Task: estimate the HSE06 hybrid DFT result for a complex of La at the Hf position and Ti at the Hf position (La_Hf–Ti_Hf) in HZO (No. 7) (polar orthorhombic phase, Hf and Zr in alternate (001) planes, charge 0, spin 1/2, about C1 symmetry, nucleus: Hf with 7 O at 2.09 to 2.19 Å, 2.13 Å from the atom with the most spin) (remark: hardly checked against measurements for such a metal; a lower, rearranged state exists; the isotropic part lacks core polarization).
Answer: smallest-magnitude principal value of the ¹⁷⁷Hf hyperfine tensor -16.7 MHz, intermediate-magnitude principal value of the ¹⁷⁷Hf hyperfine tensor -16.9 MHz and ¹⁷⁷Hf principal hyperfine coupling constant (largest in magnitude) -18.4 MHz

Q: What does HSE06 hybrid DFT give for a complex of La at the Hf position and W at the Hf position (La_Hf–W_Hf) in monoclinic hafnia (charge +2, spin 1/2, about C1 symmetry, nucleus: Hf with 7 O at 2.01 to 2.56 Å, 2.56 Å from the atom with the most spin) (remark: the isotropic part lacks core polarization)?
A: The smallest-magnitude principal value of the ¹⁷⁷Hf hyperfine tensor is -19.2 MHz, the intermediate-magnitude principal value of the ¹⁷⁷Hf hyperfine tensor is -19.8 MHz and the ¹⁷⁷Hf principal hyperfine coupling constant (largest in magnitude) is -22.2 MHz.

Q: What does HSE06 hybrid DFT give for a complex of F at the O position and Y at the Hf position (F_O–Y_Hf) in hafnon (hafnium orthosilicate) (charge +1, spin 1/2, about Cs symmetry, nucleus: Hf with 8 O at 2.04 to 2.27 Å, 2.27 Å from the atom with the most spin) (remark: the isotropic part lacks core polarization)?
A: The smallest-magnitude principal value of the ¹⁷⁷Hf hyperfine tensor is -9.39 MHz, the intermediate-magnitude principal value of the ¹⁷⁷Hf hyperfine tensor is -9.79 MHz and the ¹⁷⁷Hf principal hyperfine coupling constant (largest in magnitude) is -11.2 MHz.